Simulation summary

* ZrCu2Cd (Fm-3m): r2SCAN volume-normalized absorption cross section of a small nanosphere in water (400–700 nm) 18 μm²/μm³, volume-normalized absorption cross section of a small nanosphere in water (700–1350 nm) 6.7 μm²/μm³